compound	symmetry	case	functional	remark	a_iso(¹¹B) [MHz]	axial part b of the boron-11 hyperfine tensor (where A∥ = a + 2b) [MHz]
BN (boron nitride)	F-43m	C at the N position, charge 0, spin 1/2, about C3v symmetry, nucleus: B with 3 N at 1.53 to 1.54 Å and 1 C at 1.74 Å, 1.74 Å from the atom with the most spin	HSE06	in a test radical the isotropic part was over 25% off the all-electron value	30.2	17.7